Bi3Mn6SSe2 in No. 12 | r2SCAN meta-GGA (remark: not the ground state) | avg. distance from S to its 6 NNs 2.631 Å | avg. distance from Se to its 6 NNs 2.715 Å